First-principles data

With r2SCAN+D3(BJ)+SOC, we obtain for a neutral scandium-on-indium antisite defect in Sc3Ru2In3 [P31m] (24 atoms per supercell, pure elements as reference) (remark: doubtful: it includes the strain energy of another functional's geometry) an energy of formation of -0.05 eV. With HSE06, we obtain for neutral interstitial boron in Zr3RhCu2Al3 [P31m] (27 atoms per supercell, pure elements as reference) (remark: doubtful: it includes the strain energy of another functional's geometry) an energy of formation of 0.65 eV. With PBEsol, we obtain for a neutral chromium monovacancy in HCrO2 [Cc] (32 atoms per supercell, pure elements as reference) an energy of formation of 3.70 eV. Calculations on a neutral gallium interstitial in Ga6P2AsSb3 [P1] (24 atoms per supercell, pure elements as reference) with optB88-vdW (remark: doubtful: it includes the strain energy of another functional's geometry) yield an energy of formation of 1.87 eV.